When monoclinic KCaCuMg2V3O12 (C2/c, monoclinic) is calculated with r²SCAN+U, the formation enthalpy is -2.56 eV per atom.

When Sc5Zr3N8 (R-3m) is calculated with DFT (r2SCAN), the formation enthalpy is -2.13 eV per atom.

We ran DFT (r2SCAN) on cubic Ru2MnSn (Fm-3m, cubic) and found that its formation enthalpy is -0.22 eV per atom.

When monoclinic ScV2O6 (Cm, monoclinic) is calculated with r²SCAN+U, the formation enthalpy is -2.81 eV per atom.

We ran r²SCAN+rVV10 on orthorhombic SbTeBr (Pnma, orthorhombic) and found that its formation enthalpy is -0.38 eV per atom.

We ran DFT (r2SCAN) on orthorhombic Mg2Co5B4 (Pbam, orthorhombic) and found that its formation enthalpy is -0.19 eV per atom.

When chalcopyrite AgInSe2 (I-42d, tetragonal) is calculated with DFT (r2SCAN), the formation enthalpy is -0.54 eV per atom. When it is measured, the formation enthalpy is -241.8 kJ/mol, or -0.6265 eV/atom.

We ran DFT (r2SCAN) on trigonal Ba2InRuO6 (P-3m1, trigonal) and found that its formation enthalpy is -2.19 eV per atom.

We ran DFT (r2SCAN) on GaSiO3 (P-31m) and found that its formation enthalpy is -2.46 eV per atom.

We ran DFT (r2SCAN) on infinite-layer SrFeO2 (P4/mmm) and found that its formation enthalpy is -2.25 eV per atom.

We ran DFT (r2SCAN) on Ti2AlC MAX phase and found that its formation enthalpy is -0.79 eV per atom.

We ran DFT (r2SCAN) on orthorhombic Na2ZnSi2O6 (Fdd2, orthorhombic) and found that its formation enthalpy is -2.55 eV per atom.

We ran DFT (r2SCAN) on stannite Cu2ZnSiTe4 (I-42m) and found that its formation enthalpy is -0.23 eV per atom.

When YPt3Ge (P4mm) is calculated with DFT (r2SCAN), the formation enthalpy is -0.98 eV per atom.

When InSiS3 (P-31m) is calculated with hybrid DFT (HSE06), the formation enthalpy is -0.67 eV per atom.

We ran DFT (r2SCAN) on cubic K6SrBr8 (Fm-3m, cubic) and found that its formation enthalpy is -2.07 eV per atom.

When cubic SmEuIr4 (F-43m, cubic) is calculated with DFT (r2SCAN), the formation enthalpy is -0.71 eV per atom.

We ran DFT (r2SCAN) on tetragonal Ag2ZnGeTe4 (I-4, tetragonal) and found that its formation enthalpy is -0.22 eV per atom.

We ran r²SCAN+rVV10 on monoclinic Zn3Al2Te6 (C2, monoclinic) and found that its formation enthalpy is -0.54 eV per atom.

We ran hybrid DFT (HSE06) on trigonal Zn3MnS4 (P3m1, trigonal) and found that its formation enthalpy is -1.02 eV per atom.

We ran DFT (r2SCAN) on Na4Mg(SCN)6 (P-31c) and found that its formation enthalpy is -0.41 eV per atom.

When orthorhombic SrAu2In2 (Pnma, orthorhombic) is calculated with DFT (r2SCAN), the formation enthalpy is -0.64 eV per atom.

We ran DFT (r2SCAN) on orthorhombic La2CoO4 and found that its formation enthalpy is -2.94 eV per atom.

We ran rev-vdW-DF2 on orthorhombic GaAsS3 (Cmc2_1, orthorhombic) and found that its formation enthalpy is -0.36 eV per atom.

When monoclinic ordered In0.25Al0.75N (Cm, monoclinic) is calculated with DFT (r2SCAN), the formation enthalpy is -1.17 eV per atom.

We ran DFT (PBEsol) on tetragonal YFe2Si2 (I4/mmm, tetragonal) and found that its formation enthalpy is -0.75 eV per atom.

When monoclinic HfSnO4 (P2/c, monoclinic) is calculated with DFT (r2SCAN), the formation enthalpy is -2.82 eV per atom.

When tetragonal Hf4Os5Al (P4/mmm, tetragonal) is calculated with DFT (r2SCAN), the formation enthalpy is -0.70 eV per atom.

When Th6Mn23-type Lu6Fe23 (Fm-3m, cubic) is calculated with DFT (r2SCAN), the formation enthalpy is -0.07 eV per atom.

When monoclinic H2S5 (C2/c, monoclinic) is calculated with r²SCAN+D4, the formation enthalpy is -0.03 eV per atom.

When tetragonal ordered Cd0.5Zn0.5Te (P-4m2, tetragonal) is calculated with r²SCAN+rVV10, the formation enthalpy is -0.51 eV per atom.

When monoclinic BaLaF5 (C2/c, monoclinic) is calculated with DFT (r2SCAN), the formation enthalpy is -4.35 eV per atom.